1. hydroxylated β-Ga2O3(010), with 5.8 terminal OH and 5.8 bridging OH per nm², O atom (in HO2; bonded to O, and to Ga of the surface; accepting an H bond from O) of the adsorbed product of the step OH* + H2O2 → OOH* + H2O, coverage 0.73 per nm²: r2SCAN+rVV10 (remark: the product may have lower forms) d_O-O 1.46 Å, length of the O-Ga bond to the substrate 1.88 Å, H-bond distance as acceptor, measured to the H on the donor O 1.97 Å, height relative to the topmost heavy atom of the surface before adsorption -0.3 Å